compound & symmetry & method & remark & alloy formation enthalpy from the Pm parent compounds ZrPtSSe$_3$ and ZrPtSTe$_3$ [meV/atom] \\
\hline
ordered ZrPtSTe$_{1.5}$Se$_{1.5}$ & Cm & MS-PBEl & doubtful: it includes the strain energy of another functional's geometry & 25.77 \\